Simulation summary

Compound & Space group & System & Method & Remark & Total magnetic moment per atom [μB per atom] & expt. \\
\hline
monoclinic NaCrTiS4 (sodium chromium titanium sulfide) & #8 & at 2.5 gigapascals & HLE17 & - & 0.43 & - \\
cubic V-Co compound VCo & #221 & in the VRu lattice & r2SCAN & - & 0.99 & - \\
rhombohedral LaOsH6 (lanthanum osmium hydride) & #166 & - & PBEsol & - & 0.10 & - \\
hexagonal Co-Pt-Cu compound Co5PtCu6 & #189 & - & HSE06 & - & 0.87 & - \\
rhombohedral Y6CoO12 (yttrium cobalt oxide) & #148 & in the Sc6CoO12 lattice & r2SCAN & - & 0.16 & - \\
tetragonal MnV3P2 (manganese vanadium phosphide) & #107 & - & PBEsol & - & 0.49 & - \\
tetragonal Fe-Ga-Al compound Fe3GaAl2 & #123 & - & vdW-DF-cx & - & 0.35 & - \\
trigonal VPt2S5Se & #156 & - & HSE06+SOC & - & 0.11 & - \\
ErZrTi2P2 & I4mm & - & HSE06 & - & 0.72 & - \\
trigonal Cu-Ce-Bi compound Cu3CeBi2 & #164 & - & PBEsol+SOC & - & 0.15 & - \\
rhombohedral La2CrCoO6 (lanthanum chromium cobalt oxide) & #148 & - & HSE06 & - & 0.70 & - \\
rhombohedral MnGe4S2Se3 & #160 & - & r2SCAN & not the ground state & 0.50 & - \\
GdVO4 & P4/nbm & -3% uniaxial strain along [110], other dimensions held & HISS & - & 1.17 & - \\
monoclinic CoC2N2S2 & #12 & at 0.5 gigapascals & LDA & - & 0.13 & - \\
tetragonal Ta-Zr-Cr-Ru compound TaZrCrRu & #99 & - & r2SCAN & - & 0.20 & - \\
γ′-Ni3Al & - & - & optB86b-vdW & - & 0.18 & saturation moment per atom = 0.0575 μB (L12) \\
tetragonal Ru-Ti-Al compound RuTiAl & #107 & - & LDA & - & 0.00 & - \\
tetragonal Mn-Ir compound MnIr3 & #123 & under biaxial strain of +0.75% in the (110) plane & LDA & not the ground state & 0.00 & - \\
tetragonal Mg-Ti-Pt compound MgTiPt2 & #123 & - & PBEsol & - & 0.07 & - \\
cubic Fe-Rh-In compound FeRh2In & #225 & - & PBEsol+SOC & - & 1.06 & - \\
tetragonal Mn-Fe-Al compound MnFe2Al3 & #123 & - & rev-vdW-DF2 & - & 0.52 & - \\
antiperovskite Mn3AgN & Pm-3m & - & AM05 & not the ground state & 1.99 & - \\
tetragonal Ta-Pd-Ni compound TaPd2Ni & #123 & (001) biaxial strain, ε_∥ = -3.6%, ε_⊥ = 0 & WC & - & 0.00 & - \\
cubic Sc-Ir-Fe-Ga compound ScIrFeGa & #216 & - & HSE06 & - & 0.62 & - \\